Simulation summary

According to DFT (r2SCAN), an O atom (neighbours Ga at 1.94 Å (which has 3 O), In at 2.11 Å (5 O), In at 2.20 Å (5 O), In at 2.28 Å (6 O); 3.57 Å from the defect) at an O vacancy holding one H (charge 0; as H on metal; the missing O was bonded to 2 In and 1 Ga; nearest metals Ga at 1.9 Å, In at 2.3 Å, Zn at 2.7 Å, In at 2.7 Å and In at 3.6 Å) in a-InGaZnO4 cooled at a rate of 270 × 10¹² K/s (remark: not checked against measurements; a learned potential made the glass; it may ionize in a larger cell; this form is never the stable one in HSE06) has an isotropic ¹⁷O hyperfine coupling of -79.1 MHz, a principal ¹⁷O hyperfine value (smallest in size) of -70.2 MHz, a principal ¹⁷O hyperfine value (middle in size) of -70.4 MHz and a principal ¹⁷O hyperfine value (largest in size) of -96.7 MHz.
At the DFT (r2SCAN) level, the Ti2AlN (10-10) surface [No. 194] (MAX-phase structure, 15.5 Å slab, relaxed in the 1×1 cell, a corrugated cut whose sides interlock by 0.86 Å, with Al outermost on both sides, for the Al atom 2.45 Å below the outermost atom) shows an outward displacement from the bulk site of -0.08 Å, a lateral displacement from the bulk site of 0.00 Å, a Bader charge of -0.63 e and a shortest Al-Ti distance of 2.793 Å.
According to hybrid DFT (HSE06), a Mo_Si center in zircon (ZrSiO4) (remark: a charge may not be stable; the carriers may be the host's own) has a lowest stable charge of -4 e.
According to r²SCAN-D4/SMD//B3LYP-D4 with no outer waters, the aqueous equilibrium [CuBr(H2O)3] + Br⁻ ⇌ [CuBr2]⁻ + 3 H2O (remark: the same calculation in ωB97M-V/SMD missed its lab check; the method's mean absolute error on like measurements is 10.1 log units) has a log10 of the binding constant at 25 °C of 12.5.
According to HSE06 on r²SCAN+rVV10 geometries, a bilayer of PtSSe (S-Pt-Se from the bottom) in AbC AbC stacking (sites lettered from the bottom, anions in capitals) (remark: not checked against measurements) has a calculated band gap of 1.29 eV.
According to r²SCAN+rVV10, the reaction Si-C + CH3OH → Si-OCH3 + H-C of one molecule with one Si-C bond in silicon oxycarbide (amorphous, 9 at% C, 0 at% H, model formula Si42C10O64) (at one 1.94 Å bond picked for a low transition state, with the attacked Si bonded to 3 O and 1 C, and the leaving C to 4 Si at angles of 106°, 110° and 114° to the bond) (remark: barely checked against measurements; the glass is a bond-switching model; probably about 0.2 eV too low, to judge by coupled cluster on molecules) has a transition-state energy (relative to the free gas and the empty glass) of 0.25 eV and an activation barrier (from the molecule's lowest state beside the bond) of 0.99 eV.
At the DFT (r2SCAN) level, substitutional zinc (Zn_Si) near the interface in an amorphous SiO2-on-InGaZnO4 stack, both layers amorphous (2.1 Å into the amorphous SiO2 from interface 2, at a site bonded to 4 O) (remark: one site in one model; includes a wider rearrangement of the stack; involves a charge at which the stack's own anions bond to each other; not converged with the cell's size; the same calculation in HSE06 missed its lab check) shows an effective correlation energy U (charge 0) of 2.38 eV and an effective correlation energy U (charge -1) of 0.26 eV.
At the DFT (r2SCAN) level, a H_i-V_Ti pair in rutile TiO2 [No. 136] (charge -3, Cs symmetry, atom: the defect's H, with 1 O as neighbours) (remark: the perfect host has unstable modes in r2SCAN) shows an on-site force constant (stiffest axis, with all other atoms held) of 45.4 eV/Å², an on-site force constant (middle axis, with all other atoms held) of 3.34 eV/Å², an on-site force constant (softest axis, with all other atoms held) of 0.50 eV/Å² and a harmonic zero-point energy with H less that with D of 84 meV.